With PBEsol + Landauer transport, we obtain for C atom occupying an interstitial site at the asymmetric Σ23 (5 1̄4 3)/(5̄ 1̄3 6) interface between bcc Mo grains misoriented by 40.5° (82 sites prescreened with a machine-learned potential, this one at rank 43 from the most stable, 0.66 solute atoms per square nanometre) (remark: the same calculation in r2SCAN missed its lab check on pure metals' clean boundaries) an excess specific resistance relative to the clean boundary of 0.033 fΩ m², a RA of 0.924 fΩ m², a mean electron reflectivity seen from the (5 1̄4 3) grain of 54.0 %, a mean electron reflectivity seen from the (5̄ 1̄3 6) grain of 53.5 % and a Landauer conductance per unit area of 0.5812 ×10¹⁵ S/m².